First-principles data

| Compound | System | Functional | Remark | Result |
|---|---|---|---|---|
| Ta(CH$_3$)$_2$NCl$_2$* decomposition to Ta(CH$_3$)NCl$_2$* and CH$_3$* over the N-terminated (10$\bar{1}$1) facet of epsilon-TaN | - | harmonic transition-state theory on r²SCAN+rVV10//rev-vdW-DF2 | the same calculation in rev-vdW-DF2 missed its lab check on barriers | decadic logarithm of the forward rate coefficient in s⁻¹ at 200 °C 9.2; decadic logarithm of the forward rate coefficient in s⁻¹ at 300 °C 9.9; decadic logarithm of the forward rate coefficient in s⁻¹ at 400 °C 10.4; log10 of the backward rate constant in site⁻¹ s⁻¹ at 300 °C and unit coverages -0.6 |
| the reaction Co(CH2CHCH2)(CO)3* → Co(CO)3* + CH2CHCH2* on Co/Si-terminated CoSi(100) | - | harmonic transition-state theory on optB88-vdW//rev-vdW-DF2 | the same calculation in rev-vdW-DF2 missed its lab check on barriers | decadic logarithm of the forward rate coefficient in s⁻¹ at 200 °C 2.2; decadic logarithm of the forward rate coefficient in s⁻¹ at 300 °C 4.2; decadic logarithm of the forward rate coefficient in s⁻¹ at 400 °C 5.7; log10 of the backward rate constant in site⁻¹ s⁻¹ at 300 °C and unit coverages -11.4; log10 of the reactive sticking coefficient at 300 °C 0.0 |
| reaction of adsorbed cyclo[C(CHCH)CHCHCHCH] with adsorbed O to adsorbed cyclo[C(CHC)CHCHCHCH] and OH on Co(0001) | - | harmonic transition-state theory on optB88-vdW//rev-vdW-DF2 | the same calculation in rev-vdW-DF2 missed its lab check on barriers; close to its periodic image, so may depend on the cell's size | 200 °C forward rate constant per site at unit coverages, log10(k/s⁻¹) 0.2; 300 °C forward rate constant per site at unit coverages, log10(k/s⁻¹) 2.5; 400 °C forward rate constant per site at unit coverages, log10(k/s⁻¹) 4.1; log10 of the backward rate constant in site⁻¹ s⁻¹ at 300 °C and unit coverages 4.6 |
| decomposition of surface-bound CH$_3$C(CH$_2$)CH$_3$ to surface-bound CH$_3$C(CH$_2$)CH$_2$ and hydrogen adatom on Ru(0001) | - | harmonic transition-state theory on r²SCAN+rVV10//rev-vdW-DF2 | the same calculation in rev-vdW-DF2 missed its lab check on barriers | decadic logarithm of the forward rate coefficient in s⁻¹ at 200 °C 8.1; decadic logarithm of the forward rate coefficient in s⁻¹ at 300 °C 9.0; decadic logarithm of the forward rate coefficient in s⁻¹ at 400 °C 9.7; log10 of the backward rate constant in site⁻¹ s⁻¹ at 300 °C and unit coverages 3.2; log10 of the reactive sticking coefficient at 300 °C 0.0 |
| H loss from NH$_3$* to give NH$_2$* and H* on the Si-terminated (210) facet of TiSi (axis convention b < c < a) | - | harmonic transition-state theory on rev-vdW-DF2 | this method missed its lab check on barriers | decadic logarithm of the forward rate coefficient in s⁻¹ at 200 °C 0.9; decadic logarithm of the forward rate coefficient in s⁻¹ at 300 °C 3.0; decadic logarithm of the forward rate coefficient in s⁻¹ at 400 °C 4.4; log10 of the backward rate constant in site⁻¹ s⁻¹ at 300 °C and unit coverages 5.0; log10 of the reactive sticking coefficient at 300 °C -2.6 |
| the reaction HF* → F* + H* on Al-terminated θ-CuAl2(001) precovered with 10.9 F per nm² | 1.46 nm² cell | harmonic transition-state theory on rev-vdW-DF2 | this method missed its lab check on clean surfaces' barriers; the surface itself rearranges; the layer rearranges into a lower form than its reference; the layer has a lower arrangement that the search missed; the barrier may be too high, as the path starts above the reactants' lowest state; counts from the reactant's rearranged layer; the top may be too high, as its layer is in a higher form than the reactant's; the search may have missed a lower arrangement of the layer; may include a further rebuilding of the surface; the saddle is mainly another motion than the bond's breaking | decadic logarithm of the forward rate coefficient in s⁻¹ at 200 °C 4.4; decadic logarithm of the forward rate coefficient in s⁻¹ at 300 °C 6.2; decadic logarithm of the forward rate coefficient in s⁻¹ at 400 °C 7.5 |
| reaction Ir(C2H4)2(Cp)* → Ir(C2H4)2* + (Cp)* on Ir(111) | - | harmonic transition-state theory on rev-vdW-DF2 | this method missed its lab check on barriers; the path may rise further; only an estimate, as no saddle converged | decadic logarithm of the forward rate coefficient in s⁻¹ at 200 °C 8.2; decadic logarithm of the forward rate coefficient in s⁻¹ at 300 °C 9.2; decadic logarithm of the forward rate coefficient in s⁻¹ at 400 °C 9.9; log10 of the backward rate constant in site⁻¹ s⁻¹ at 300 °C and unit coverages -15.2; log10 of the reactive sticking coefficient at 300 °C -0.4 |
| reaction Ni(CH2CHCH2)(Cp)* → Ni(CH2CHCH2)* + (Cp)* on Ni(111) | - | harmonic transition-state theory on rev-vdW-DF2 | this method missed its lab check on barriers; the saddle is mainly another motion than the bond's breaking | decadic logarithm of the forward rate coefficient in s⁻¹ at 200 °C 8.1; decadic logarithm of the forward rate coefficient in s⁻¹ at 300 °C 8.8; decadic logarithm of the forward rate coefficient in s⁻¹ at 400 °C 9.3; log10 of the backward rate constant in site⁻¹ s⁻¹ at 300 °C and unit coverages -4.4; log10 of the reactive sticking coefficient at 300 °C 0.0 |
| decomposition of surface-bound CH$_2$CH(CH$_2$)O to surface-bound CH$_2$CH(CH)O and hydrogen adatom on Mo(111) | - | harmonic transition-state theory on r²SCAN+rVV10//rev-vdW-DF2 | the same calculation in rev-vdW-DF2 missed its lab check on barriers | decadic logarithm of the forward rate coefficient in s⁻¹ at 200 °C 7.1; decadic logarithm of the forward rate coefficient in s⁻¹ at 300 °C 8.1; decadic logarithm of the forward rate coefficient in s⁻¹ at 400 °C 8.8; log10 of the backward rate constant in site⁻¹ s⁻¹ at 300 °C and unit coverages 3.8 |
| elementary step RhCl(CO)$_2$* → Rh(CO)$_2$* + Cl* on O-covered Rh(111) with 6.0 preadsorbed O atoms per nm² | 1.01 nm² cell | harmonic transition-state theory on r²SCAN+rVV10//rev-vdW-DF2 | the same calculation in rev-vdW-DF2 missed its lab check on clean surfaces' barriers; the barrier may be too high, as the path starts above the reactants' lowest state; the layer rearranges into a higher form than its reference, and a lower one may exist; the slab's lower magnetic state isn't used; may be too fast, as any rise to the separated fragments isn't counted | decadic logarithm of the forward rate coefficient in s⁻¹ at 200 °C 5.9; decadic logarithm of the forward rate coefficient in s⁻¹ at 300 °C 7.1; decadic logarithm of the forward rate coefficient in s⁻¹ at 400 °C 8.0; log10(reaction probability per collision from the gas) at 300 °C, site blocking by the layer ignored 0.0 |
| bimolecular surface reaction of AlH₃Br and WBr₄ adsorbates to WHBr₄ and AlH₂Br adsorbates on the (110) face of tungsten | - | harmonic transition-state theory on RPBE//rev-vdW-DF2 | the path may rise further; only an estimate, as no saddle converged; a reactant or product has no intact minimum | 200 °C forward rate constant per site at unit coverages, log10(k/s⁻¹) 5.9; 300 °C forward rate constant per site at unit coverages, log10(k/s⁻¹) 7.0; 400 °C forward rate constant per site at unit coverages, log10(k/s⁻¹) 7.8 |
| the reaction Ti(NH3)CpCl3* → Ti(HCl)(NH2)CpCl2* on N/Ti-terminated TiN(100) | - | harmonic transition-state theory on optB88-vdW//rev-vdW-DF2 | the same calculation in rev-vdW-DF2 missed its lab check on barriers; probably too high; only an estimate, as no saddle converged | decadic logarithm of the forward rate coefficient in s⁻¹ at 200 °C -14.7; decadic logarithm of the forward rate coefficient in s⁻¹ at 300 °C -9.4; decadic logarithm of the forward rate coefficient in s⁻¹ at 400 °C -5.7; common logarithm of the rate constant of the back reaction in s⁻¹ at 300 °C -0.4 |
| the reaction SiH2OCH(CH3)2* → SiHOCH(CH3)2* + H* on Si-terminated C49-TiSi2(021) (axes a < c < b) | - | harmonic transition-state theory on RPBE//rev-vdW-DF2 | - | decadic logarithm of the forward rate coefficient in s⁻¹ at 200 °C 7.8; decadic logarithm of the forward rate coefficient in s⁻¹ at 300 °C 8.7; decadic logarithm of the forward rate coefficient in s⁻¹ at 400 °C 9.3 |
| elementary step CH$_2$NH$_2$* → CH$_2$* + NH$_2$* on the Mo/N termination of β-Mo$_2$N(001) | - | harmonic transition-state theory on r²SCAN+rVV10//rev-vdW-DF2 | the same calculation in rev-vdW-DF2 missed its lab check on barriers; the program warned about an electronic state | decadic logarithm of the forward rate coefficient in s⁻¹ at 200 °C 0.9; decadic logarithm of the forward rate coefficient in s⁻¹ at 300 °C 3.1; decadic logarithm of the forward rate coefficient in s⁻¹ at 400 °C 4.6; log10 of the backward rate constant in site⁻¹ s⁻¹ at 300 °C and unit coverages -3.6 |
| the reaction Si2H6* → SiH3SiH2* + H* on Si-terminated CoSi2(111) precovered with 16.1 Si per nm² | 1.12 nm² cell | harmonic transition-state theory on RPBE//rev-vdW-DF2 | the reactant is unbound in this method, so this means little | decadic logarithm of the forward rate coefficient in s⁻¹ at 200 °C 6.1; decadic logarithm of the forward rate coefficient in s⁻¹ at 300 °C 7.1; decadic logarithm of the forward rate coefficient in s⁻¹ at 400 °C 7.9 |
| loss of one H atom from adsorbed C$_2$H$_6$ to the Hf/N-terminated HfN(100) surface, leaving C$_2$H$_5$* and H* | - | harmonic transition-state theory on rev-vdW-DF2 | this method missed its lab check on barriers; the program warned about an electronic state | decadic logarithm of the forward rate coefficient in s⁻¹ at 200 °C -0.2; decadic logarithm of the forward rate coefficient in s⁻¹ at 300 °C 1.9; decadic logarithm of the forward rate coefficient in s⁻¹ at 400 °C 3.3; log10 of the backward rate constant in site⁻¹ s⁻¹ at 300 °C and unit coverages 0.1; log10 of the reactive sticking coefficient at 300 °C -10.3 |
| elementary step RuCl$_2$* + * → RuCl* + Cl* on RuAl(100) with Al termination | - | harmonic transition-state theory on optB88-vdW//rev-vdW-DF2 | the same calculation in rev-vdW-DF2 missed its lab check on barriers | decadic logarithm of the forward rate coefficient in s⁻¹ at 200 °C 9.8; decadic logarithm of the forward rate coefficient in s⁻¹ at 300 °C 10.3; decadic logarithm of the forward rate coefficient in s⁻¹ at 400 °C 10.7; log10 of the backward rate constant in site⁻¹ s⁻¹ at 300 °C and unit coverages 4.5 |
| CH$_3$F* → CH$_3$* + F* on the Si-terminated (10$\bar{1}$1) surface of hexagonal MoSi$_2$ | - | harmonic transition-state theory on r²SCAN+rVV10//rev-vdW-DF2 | the same calculation in rev-vdW-DF2 missed its lab check on barriers | decadic logarithm of the forward rate coefficient in s⁻¹ at 200 °C 5.3; decadic logarithm of the forward rate coefficient in s⁻¹ at 300 °C 6.5; decadic logarithm of the forward rate coefficient in s⁻¹ at 400 °C 7.4; log10 of the backward rate constant in site⁻¹ s⁻¹ at 300 °C and unit coverages -13.2; log10 of the reactive sticking coefficient at 300 °C -5.6 |
| loss of one I atom from adsorbed AlHI to the Al/Co-terminated CoAl(110) surface, leaving AlH* and I* | - | harmonic transition-state theory on RPBE//rev-vdW-DF2 | - | decadic logarithm of the forward rate coefficient in s⁻¹ at 200 °C 3.7; decadic logarithm of the forward rate coefficient in s⁻¹ at 300 °C 5.2; decadic logarithm of the forward rate coefficient in s⁻¹ at 400 °C 6.2; log10 of the backward rate constant in site⁻¹ s⁻¹ at 300 °C and unit coverages 6.9 |
| loss of one H atom from adsorbed CH$_3$CNHCH$_3$ to the Ni/Si-terminated NiSi(111) surface, leaving CH$_3$CNHCH$_2$* and H* | - | harmonic transition-state theory on optB88-vdW//rev-vdW-DF2 | the same calculation in rev-vdW-DF2 missed its lab check on barriers | decadic logarithm of the forward rate coefficient in s⁻¹ at 200 °C -3.7; decadic logarithm of the forward rate coefficient in s⁻¹ at 300 °C -0.8; decadic logarithm of the forward rate coefficient in s⁻¹ at 400 °C 1.3; log10 of the backward rate constant in site⁻¹ s⁻¹ at 300 °C and unit coverages -2.2 |
| loss of one F atom from adsorbed AlFI to the Al/Ir-terminated IrAl(110) surface, leaving AlI* and F* | - | harmonic transition-state theory on rev-vdW-DF2 | this method missed its lab check on barriers | decadic logarithm of the forward rate coefficient in s⁻¹ at 200 °C 0.9; decadic logarithm of the forward rate coefficient in s⁻¹ at 300 °C 2.9; decadic logarithm of the forward rate coefficient in s⁻¹ at 400 °C 4.3; log10 of the backward rate constant in site⁻¹ s⁻¹ at 300 °C and unit coverages 10.8 |
| the reaction Al(N(CH3)2)F* → AlF* + N(CH3)2* on Al/Ni-terminated NiAl(110) | - | harmonic transition-state theory on rev-vdW-DF2 | this method missed its lab check on barriers | decadic logarithm of the forward rate coefficient in s⁻¹ at 200 °C 1.6; decadic logarithm of the forward rate coefficient in s⁻¹ at 300 °C 3.5; decadic logarithm of the forward rate coefficient in s⁻¹ at 400 °C 4.8; log10 of the backward rate constant in site⁻¹ s⁻¹ at 300 °C and unit coverages 10.6 |
| reaction CH$_2$CH* + O* → CH$_2$C* + OH* on the Cu(111) surface | - | harmonic transition-state theory on r²SCAN+rVV10//rev-vdW-DF2 | the same calculation in rev-vdW-DF2 missed its lab check on barriers | 200 °C forward rate constant per site at unit coverages, log10(k/s⁻¹) 3.5; 300 °C forward rate constant per site at unit coverages, log10(k/s⁻¹) 5.2; 400 °C forward rate constant per site at unit coverages, log10(k/s⁻¹) 6.4; log10 of the backward rate constant in site⁻¹ s⁻¹ at 300 °C and unit coverages 2.4 |
| surface step SiCH₃* + H* → CH₄* + Si* over Si-terminated Mo₃Si(110) | - | harmonic transition-state theory on rev-vdW-DF2 | this method missed its lab check on barriers | 200 °C forward rate constant per site at unit coverages, log10(k/s⁻¹) -5.4; 300 °C forward rate constant per site at unit coverages, log10(k/s⁻¹) -2.2; 400 °C forward rate constant per site at unit coverages, log10(k/s⁻¹) 0.1; log10 of the backward rate constant in site⁻¹ s⁻¹ at 300 °C and unit coverages -5.2 |